Computed values

crystal	space group	functional	density of states N(E) averaged over approximately EF ± 0.2 eV [states/eV per atom]
AsHf2Zr2	P-3m1	WC	0.901